Computed values

* Sr₄CaTe₅ (R-3m): r2SCAN volume 36.7 Å³/atom
* Cd2Zn3Te2O3 (P1): DD-r2SCANH calculated smallest direct gap 1.357 eV
* In₂AlP₂As (P3m1), ε_biax = -1.6% in the (0001) plane: HSE06 volume 24.1 Å³/atom
* Rh₂₁PdPt₂ (Immm): r2SCAN formation energy 0.01 eV/atom
* wurtzite magnesium telluride: PBEsol (remark: without LO-TO splitting) highest zone-center phonon frequency 261 cm-1
* NbAg₃ (P4/nmm): M06-SX density of states within about 0.2 eV of the Fermi level 0.335 states/eV per atom
* Cd3SnO (Pm-3m): HSE06 formation energy -0.12 eV/atom
* BaAl₄ (I4/mmm), ε_biax = -1.5% in the (001) plane: PBEsol lowest optical phonon at the zone centre (negative if imaginary) 89.42 cm⁻¹